formula & system & method & remark & overall reaction energy per atom removed [eV] \\
\hline
chlorine-terminated m-HfO$_{2}$($\bar{1}$11) with a Cl surface density of 9.2 nm⁻² & reaction Hf* + 4 Cl* + PMe3(g) → Hf vacancy + HfCl4(PMe3)(g) at a top Hf atom (originally bonded to 4 O and 3 Cl), 1.31 nm^2 surface supercell & RPBE//r²SCAN+rVV10 & not checked against measurements; includes the strain of a crowded layer; may include a rearrangement of the surface & -2.98 \\
amorphous AlF3 & reaction Al* + 3 F* + SiH4(g) → Al vacancy + AlHF2(g) + SiH3F(g) at a top Al atom (originally bonded to 5 F), 1.39 nm² cell & rev-vdW-DF2//r²SCAN+rVV10 & r2SCAN+rVV10 missed its lab check on which materials etch; one site of one small amorphous model & 4.10 \\
fluorinated α-Al2O3(0001), with 10.2 F per nm² & reaction Al* + 3 F* + 2 SiCl4(g) → Al vacancy + AlFCl2(g) + 2 SiFCl3(g) at a top Al atom (originally bonded to 3 F and 3 O), in a rebuilt form of the surface, 1.37 nm² cell & rev-vdW-DF2//r²SCAN+rVV10 & r2SCAN+rVV10 missed its lab check on which materials etch; the starting site has a lower form; the surface has many rebuilt forms, and lower ones may exist & 3.54 \\
(0001) LaF$_{3}$ surface & reaction La* + 3 F* + 2 PMe3(g) → La vacancy + LaF3(PMe3)2(g) at a top La atom (originally bonded to 9 F), 1.33 nm^2 surface supercell & RPBE//r²SCAN+rVV10 & not checked against measurements & 2.12 \\
ZrF$_{4}$(100) in the β phase & reaction Zr* + 4 F* + H2(g) → Zr vacancy + ZrHF3(g) + HF(g) at a top Zr atom (originally bonded to 6 F), 1.54 nm^2 surface supercell & RPBE//r²SCAN+rVV10 & r2SCAN+rVV10 missed its lab check on which materials etch & 2.76 \\
(100) HfF$_{4}$ surface & reaction Hf* + 4 F* + 4 HCOOH(g) → Hf vacancy + Hf(HCOO)4(g) + 4 HF(g) at a top Hf atom (originally bonded to 6 F), 1.52 nm^2 surface supercell & ωB97M-V//r²SCAN+rVV10 & r2SCAN+rVV10 missed its lab check on which materials etch & 4.17 \\
a-HfF$_{4}$ & reaction Hf* + 4 F* + 4 SiI4(g) → Hf vacancy + HfI4(g) + 4 SiFI3(g) at a top Hf atom (originally bonded to 6 F), 1.39 nm^2 surface supercell & rev-vdW-DF2//r²SCAN+rVV10 & r2SCAN+rVV10 missed its lab check on which materials etch; one site of one small amorphous model & 1.65 \\